First-principles data

Q: What does r2SCAN give for Rb4U5O16Cl2 (P21/c)?
A: The theoretical bandgap energy is 1.7 eV.